First-principles data

When an In atom (with a share of the trapped electrons; neighbours O at 2.12, 2.12, 2.16 and 2.50 Å; nearest metal Zn at 2.69 Å; 1.7 Å from the defect) at an O vacancy holding one H (charge -1; as H on metal; the missing O was bonded to 2 In and 2 Zn; nearest metals In at 1.7 Å, Zn at 1.8 Å, In at 2.1 Å, Zn at 2.3 Å and Ga at 3.4 Å) in InGaZnO₄ (amorphous, low density, 5.24 g/cm³) is calculated with HSE06 ΔSCF on r²SCAN geometries (remark: not checked against measurements; a learned potential made the glass; it may ionize in a larger cell; metals trap two of the electrons, and in HSE06 such forms are almost never as stable as charge +1; without the cell's charged background, about 0.2 eV higher per unit of positive charge), the In 3d core-level binding energy shift relative to the In average in the defect-free film is -0.83 eV.
When an In atom (neighbours O at 2.03, 2.05, 2.15, 2.20 and 2.22 Å; nearest metal In at 3.12 Å; 2.31 Å from the defect) at an O vacancy (charge +2; the missing O was bonded to 4 In; nearest metals In at 1.9 Å, In at 2.3 Å, In at 2.6 Å, In at 2.8 Å and In at 3.0 Å) in In₂O₃ (amorphous) is calculated with LAK ΔSCF on r²SCAN geometries (remark: not checked against measurements; a learned potential made the glass; without the cell's charged background, about 0.2 eV higher per unit of positive charge), the In 3d core-level binding energy shift relative to the In average in the defect-free film is 0.47 eV.
When an In atom (with a share of the trapped electrons; neighbours O at 2.11, 2.15 and 2.17 Å; nearest metal In at 2.71 Å; 2.01 Å from the defect) at an O vacancy holding one H (charge -1; as H on metal; the missing O was bonded to 2 In and 1 Ga; nearest metals In at 2.0 Å, In at 2.0 Å, In at 3.4 Å, In at 3.4 Å and In at 3.5 Å) in a-In-Ga-O (cation ratio In:Ga = 3:1) is calculated with HSE06 ΔSCF on r²SCAN geometries (remark: not checked against measurements; a learned potential made the glass; metals trap two of the electrons, and in HSE06 such forms are almost never as stable as charge +1; without the cell's charged background, about 0.2 eV higher per unit of positive charge), the In 3d core-level binding energy shift relative to the In average in the defect-free film is -0.13 eV.
When an In atom (with a share of the trapped electrons; neighbours O at 2.11, 2.13, 2.14, 2.22 and 2.39 Å; nearest metal In at 2.99 Å; 2.27 Å from the defect) at an O vacancy (charge 0; the missing O was bonded to 3 In and 1 Zn; nearest metals In at 1.9 Å, In at 2.2 Å, Zn at 2.3 Å, In at 2.3 Å and Zn at 3.2 Å) in amorphous oxide with a metal composition of In:Ga:Zn = 4:2:3 is calculated with HSE06 ΔSCF on r²SCAN geometries (remark: not checked against measurements; a learned potential made the glass; it may ionize in a larger cell), the In 3d core-level binding energy shift relative to the In average in the defect-free film is -0.39 eV.